| crystal | case | theory | remark | common logarithm of the barrier-crossing frequency per free site, in s⁻¹, from the gas at 1 Torr and 400 °C | common logarithm of the barrier-crossing frequency per free site, in s⁻¹, from the gas at 1 Torr and 600 °C | common logarithm of the barrier-crossing frequency per free site, in s⁻¹, from the gas at 1 Torr and 800 °C | common logarithm of the barrier-crossing frequency per free site, in s⁻¹, from the gas at 1 Torr and 1000 °C | log10 k (s⁻¹) for barrier crossing from the adsorbed state, 400 °C | log10 k (s⁻¹) for barrier crossing from the adsorbed state, 600 °C |
|---|---|---|---|---|---|---|---|---|---|
| H-covered Si(001)-2×1, strained by −3.0% in its plane | reaction GeH4(g) + H* → GeH3* + H2(g) (exchange with a surface group; the two bonds swap partners) at a surface Si atom, 2.22 nm² cell | transition-state theory on HSE06-D3(BJ)//r2SCAN+rVV10 | not checked against measurements; a lower path may exist | -14.0 | -9.9 | -7.3 | -5.4 | -6.7 | -2.4 |